compound	space group	case	theory	remark	result	experiment
monoclinic B3N2P	Cm	-1.2% uniaxial deformation along [010]	GFN1-xTB (tight binding)	doubtful	directional harmonic mean hole mass ⟨1/mh*⟩⁻¹ 0.791 m_0	-
rhombohedral GaInO3	R-3	+1.6% biaxial strain parallel to (0001)	PBEsol	-	calculated lowest direct bandgap 1.725 eV	unstrained GaInO3 (β-Ga2O3 type, C2/m): band gap 3.3 eV (approximate)
tetragonal CO4Si	P4/nbm	-	SevenNet-l3i5 (machine-learned potential)	-	cell volume per atom 7.2 Å³ per atom	-
rhombohedral CFe2O	R-3m	spin-polarized, FM	LDA	-	magnetization M 0.91 Bohr magnetons per atom	-